{"compound": "SrSO3 (strontium sulfite)", "space_group": "No. 11", "method": "DFT (PBEsol)", "volume [Å³ per atom]": 13.9}
{"compound": "ScYInGaN4", "space_group": "No. 160", "system": "m/n superlattice, m = 1, n = 1", "method": "DFT (PBEsol)", "mean electron effective mass [electron masses]": 0.35}
{"compound": "Al2SbAs", "space_group": "Pmn21", "system": "2 + 2 superlattice", "method": "PET-MAD-S 1.6 (machine-learned potential)", "bulk modulus [GPa]": 58}
{"compound": "CdCl2", "system": "sheet, two layers, turned 180°, Cl over Cd", "method": "PBE+D3(BJ)", "calculated smallest direct gap [eV]": 3.748}
{"compound": "wurtzite AlP", "space_group": "P63mc", "method": "DFT (PBEsol)", "mean electron effective mass [electron masses]": 0.32}
{"compound": "Co2PdPtNi2", "space_group": "No. 156", "system": "m/n superlattice, m = 1, n = 1", "method": "DFT (PBEsol)", "net magnetic moment [μB per atom]": 0.93}
{"compound": "AgPd", "space_group": "No. 156", "system": "m/n superlattice, m = 2, n = 2", "method": "EAM (force field)", "volume [Å³ per atom]": 15.9}
{"compound": "ordered Zr0.5Ti0.5Ge", "space_group": "No. 38", "method": "MS2", "density of states within about 0.4 eV of the Fermi level [states/eV per atom]": 0.486}
{"compound": "Mg2Cu2SnSb", "space_group": "Pmn21", "system": "2 + 2 superlattice", "method": "r2SCAN meta-GGA", "formation energy [eV per atom]": -0.27}
{"compound": "LaPtSi", "space_group": "No. 109", "method": "PET-OMat-S (machine-learned potential)", "volume [Å³ per atom]": 22.4}
{"compound": "In2GaAlAs2P2", "space_group": "Pm", "system": "2 + 2 superlattice", "method": "DFT (PBEsol)", "density [g/cm³]": 4.661, "mean distance to the nearest neighbour [Å]": 2.443, "lattice constant a [Å]": 5.772, "lattice constant b [Å]": 4.074, "lattice constant c [Å]": 8.152, "β of the conventional cell [°]": 90.02}
{"compound": "ordered Sn0.5Ge0.5Te", "space_group": "No. 8", "method": "PET-MAD-S 1.6 (machine-learned potential)", "formation energy [eV per atom]": -0.15}